Computed values

1. net deposition reaction NbCl5 (g) + 13⁄8 Si2H6 (g) -> NbSi2 (s) + 5⁄4 SiCl4 (g) + 39⁄8 H2 (g): r2SCAN+rVV10//rev-vdW-DF2 (remark: this method missed its lab check, putting depositions too far uphill) ΔE_elec of reaction -2.66 eV, Gibbs free energy of reaction at 200 °C and 1 bar partial pressure of each gas -4.32 eV, Gibbs free energy of reaction at 300 °C and 1 bar partial pressure of each gas -4.62 eV, Gibbs free energy of reaction at 400 °C and 1 bar partial pressure of each gas -4.93 eV
2. Si(100)-(2×1):H with one H per dimer atom, etch step F2(g) → F (on a further Si) + F (on the site's own Sn and its neighbour Si), with the surface's Sn-Si parted (the first reaction of F2 near the Sn-Si back bond of (*Si)2(*SiH)SnH; Sn in place of the reacting Si atom), 1.18 nm² supercell: r2SCAN+rVV10 (remark: not checked against measurements) reaction energy ΔEr (product relative to isolated reactants) -6.13 eV
3. an O vacancy near the interface of SiO2 on Si(001), 0.0 Å into the Si from interface 1, total charge 0, reaction: Si-Si + H2 → Si-H + H-Si: r2SCAN+rVV10 (remark: one path at one site in one model; the products have a lower arrangement; not checked against measurements) reverse barrier 1.62 eV
4. amorphous Ta2O5 film surface with an areal OH density of 4.7/nm², reaction [C4H9O3P]H* + Ru(EtCp)2 → [C4H9O3P]Ru(EtCp)* + EtCpH (Ru(EtCp)2 = bis(ethylcyclopentadienyl)ruthenium) at a full inhibitor layer of butylphosphonic acid (bound by BuPO3H2 + OH* → PC4H10O3* + H2O; 4.7 per nm²), 1.27 nm² slab cell, gas phase at 10 Pa: transition-state theory on r2SCAN+rVV10 (remark: not checked against measurements; from a constrained structure, not a true saddle; one patch of a glass that a learned potential made; the final products' energy is unknown; the slab has a lower form; with estimated vibrations) log10 of net reaction events per site per second at 150 °C, disregarding competing reactions -66.2, log10 of net reaction events per site per second at 250 °C, disregarding competing reactions -54.0, log10 of net reaction events per site per second at 350 °C, disregarding competing reactions -45.7
5. proton bound to O at the 180° domain wall on (100) in tetragonal BaTiO3, a and b constrained to SrTiO3 substrate values, total defect charge q = +1, defect at x, y, z = (0, 0.5, 0.5) in the non-polar parent phase cell, one per 65 Å² of wall area: PBEsol on r2SCAN+rVV10 geometries (remark: not checked against measurements; uncorrected for its images' field, which can attract the wall) defect–wall interaction energy, with attraction counted as positive 0.014 eV, magnitude of the defect energy difference between the two domains 0.000 eV
6. cerium(IV) oxide (space group No. 225), fluorite structure, uniaxial tension along [110], all other stress components relaxed: DFT-PBEsol tensile Cauchy stress σ at a strain of 1% 1.77 GPa, tensile Cauchy stress σ at a strain of 2.5% 4.15 GPa, tensile Cauchy stress σ at a strain of 5% 7.64 GPa, tensile Cauchy stress σ at a strain of 7.5% 10.5 GPa, tensile Cauchy stress σ at a strain of 10% 12.9 GPa, tensile Cauchy stress σ at a strain of 12.5% 14.8 GPa
7. amorphous HfO2 film surface with an areal OH density of 6.7/nm², dimethylbis(methylcyclopentadienyl)hafnium adsorbed on a full inhibitor layer of aniline (bound by aniline + OH* → C6H6N* + H2O; 4.2 per nm²), less one molecule per cell,, 1.19 nm² surface unit cell: transition-state theory on ωB97M-V//r2SCAN+rVV10 (remark: not checked against measurements; one patch of a glass that a learned potential made; with estimated vibrations) Ea(molecular desorption, 250 °C) in the Arrhenius rate law 0.87 eV, 150 °C rate constant for desorption as the intact molecule, as log10(k/s⁻¹) 8.0, 250 °C rate constant for desorption as the intact molecule, as log10(k/s⁻¹) 10.0, 350 °C rate constant for desorption as the intact molecule, as log10(k/s⁻¹) 11.3
8. bare Ru(0001) against SiOCH (modelled by methylated amorphous SiO2 with 2.8 Si-CH3 and 1.4 OH per nm²), initial uptake of tricarbonyl(1,3-cyclohexadiene)ruthenium after the inhibitor 3-hexyne (100 Pa; a full layer wherever it stays), 10 Pa precursor partial pressure: transition-state theory on rev-vdW-DF2//r2SCAN+rVV10 (no better than guessing on published processes) (remark: this method missed its lab check on sticking probabilities; first steps on ideal surfaces, not a film's selectivity; one patch of a glass that a learned potential made; the limits are for a further step that takes 1 s or no time; the slab may have a lower form; this approach missed its lab check on selectivity; uptake on Ru(0001) is rough) lower bound on the base-10 logarithm of the uptake rate on Ru(0001) relative to SiOCH at 150 °C -8.4, lower bound on the base-10 logarithm of the uptake rate on Ru(0001) relative to SiOCH at 250 °C -7.1, lower bound on the base-10 logarithm of the uptake rate on Ru(0001) relative to SiOCH at 350 °C -6.7, orders of magnitude by which uptake on Ru(0001) is faster than on SiOCH at 150 °C, upper limit -6.0, orders of magnitude by which uptake on Ru(0001) is faster than on SiOCH at 250 °C, upper limit -5.3, orders of magnitude by which uptake on Ru(0001) is faster than on SiOCH at 350 °C, upper limit -5.3
9. the gas-phase dissociative electron attachment e⁻ + NEtMe → NEt + CH3⁻, parent molecule: ethylmethylaminyl radical: r2SCAN-D4//ωB97X-D3(BJ) (remark: not checked against measurements) thermochemical onset at 0 K 3.06 eV
10. aqueous reaction Zn(OH)(H2O)2-OZn(OH)(H2O)2 + H3PO4 (Zn-O scission, cluster model of In, Ga, Zn or Sn oxide, e.g. IGZO, ITO), 1 M etchant, 3 more waters treated explicitly, bond from the metal to the incoming group forms first: B3LYP-D4/C-PCM (remark: this method missed its lab check; the metal has fewer neighbors than in many solids, so may react far more easily than its film; the metal may hold too few waters; ωB97M-V's barriers on metals are below measured ones; forms with a further bridge, which can be much lower, were left out) ΔG at 25 °C from the lower to the upper of the two points defining the ωB97M-V barrier 19.1 kJ mol⁻¹
11. isolated TiO2(110) slab of 8 cation layers cleaved from bulk anatase (I41/amd), without adsorbed species: r2SCAN+rVV10 (remark: not checked against measurements; the k-mesh can miss a band edge) electron affinity (EA) based on the bulk conduction band edge, averaged over the top and bottom surfaces 4.66 eV
12. gas-phase dissociation SiH2(OMe)2 → SiH2(OMe) + OCH3: B2GP-PLYP-D3(BJ)//ωB97X-D3(BJ) (remark: not checked against measurements) BDE(0 K) 5.02 eV
13. Ni5Al3 (space group Cmmm), off-center O on Al's site, the 4j Al site, with the a axis shorter than b: DFT (r2SCAN) defect relaxation volume (192-site supercell) 1.7 Å3, distance from the point-defect atom to the closest aluminum atom 1.86 Å, distance of the O defect atom from the centre of its site 1.49 Å, net atomic charge of the O defect atom from Bader analysis -1.29 e
14. an isolated pair of neutral Ca and Os atoms, lowest electronic state found, spin-unrestricted: scalar-relativistic Hartree-Fock (remark: unlike r2SCAN's) net number of unpaired spins at a separation of 1.6 Å 2, net number of unpaired spins at a separation of 2 Å 4, net number of unpaired spins at a separation of 2.2 Å 4
15. P42/nmc tetragonal ZrO2, Tm on 18.8% of cation sites, compensating O vacancies on 4.69% of O sites, no applied stress, one SQS realization with cell contents Zr26Tm6O61: DFT (LDA) (remark: the same calculation in r2SCAN+rVV10 missed its lab check; the tetragonal cell is distorted, and is tetragonal only on average; nearer to cubic than to tetragonal) orientationally averaged static dielectric constant, clamped cell 30.8, lowest principal low-frequency permittivity at constant strain, electronic plus ionic 28.2, middle eigenvalue of the static dielectric tensor at fixed strain 29.4, ε_max^S (static, largest principal value) 34.8
16. fcc copper, vacancy-mediated Pd diffusion on the Cu sublattice, path: the lowest for long-range travel: DFT-PBEsol diffusion barrier 0.98 eV
17. β-Si3N4 (space group P63/m), C on Si's site next to interstitial H, charge -3, C1 symmetry: DFT (r2SCAN) (remark: further local modes may be missing) length of the defect's C-H bond 1.069 Å, total spin magnetic moment 0 μ_B
18. wurtzite AlN doped with 25% Cr on the cation sites, no applied stress, one quasirandom Al36Cr12N48 supercell, lowest-energy route found for polarity inversion of 48 f.u., path unconstrained: r2SCAN+rVV10 (remark: not checked against measurements; a structure has almost no gap, so the k-mesh may be too coarse; an electronic state is unsure) polarization switching barrier 83.8 meV per formula unit
19. bare tungsten(110), (ethylcyclopentadienyl)(pyrrolyl)ruthenium adsorbed, 1.13 nm² surface unit cell: transition-state theory on r2SCAN+rVV10 (remark: crowded by its periodic images; the adsorbed molecule has a nearly broken bond) Ea(molecular desorption, 250 °C) in the Arrhenius rate law 5.57 eV, log10(A_des / s⁻¹) for molecular desorption at 250 °C 18.5, 150 °C rate constant for desorption as the intact molecule, as log10(k/s⁻¹) -47.8, 250 °C rate constant for desorption as the intact molecule, as log10(k/s⁻¹) -35.1, 350 °C rate constant for desorption as the intact molecule, as log10(k/s⁻¹) -26.6, 450 °C rate constant for desorption as the intact molecule, as log10(k/s⁻¹) -20.4
20. α-Al2O3 (space group R-3c), As on Al's site, charge -3, spin 1/2, about C1 symmetry, nucleus: O with 4 Al at 1.82 to 2.02 Å, 2.82 Å from the atom with the most spin: hybrid DFT (HSE06) (remark: this charge is never the stable one) isotropic hyperfine parameter a for ¹⁷O -29.9 MHz, A_dip(¹⁷O) (A∥ = A_iso + 2A_dip) -5.08 MHz, e²qQ/h for ¹⁷O 2.97 MHz, quadrupole asymmetry parameter 0.56, net spin within the atom's Voronoi cell 0.037 electrons, atomic s spin population ρs (PAW sphere) 0.003 electrons
21. the gas-phase dissociation GeI4 → GeI3 + I: ωB97M-V//ωB97X-D3(BJ) (remark: not checked against measurements) BDE(0 K) 2.20 eV
22. InGaZnO4 (amorphous, low density, 5.53 g/cm³), Zn atom (bonded to 4 O; to 5 O without the defect; 2.41 Å from the defect) at an O vacancy (charge 0; the missing O was bonded to 2 In and 2 Zn; nearest metals In at 1.6 Å, In at 1.9 Å, Zn at 2.4 Å, Zn at 3.1 Å and Ga at 3.6 Å): DFT (r2SCAN) (remark: not checked against measurements; a learned potential made the glass; with the core hole its sign may differ) initial-state zinc 1s core-electron binding energy minus its mean value in the film without defects 0.18 eV, initial-state zinc 1s core-electron binding energy minus that of the same atom without the defect 0.45 eV
23. amorphous oxide of Ga and Zn in the atomic ratio 1:2, O atom (bonded to 2 Ga and 1 Zn; 2.86 Å from the defect) at an O vacancy (charge +2; the missing O was bonded to 1 Ga and 3 Zn; nearest metals Ga at 2.1 Å, Zn at 2.2 Å, Zn at 2.4 Å, Zn at 3.1 Å and Zn at 3.1 Å): LAK on r2SCAN geometries (remark: such values missed their lab check; a learned potential made the glass) ¹⁷O quadrupolar coupling constant C_Q 5.25 MHz
24. germanium-I, Na interstitial, in the q = +1 charge state: DFT (r2SCAN) direction-independent on-site spring constant k of sodium 6.5 eV/Å²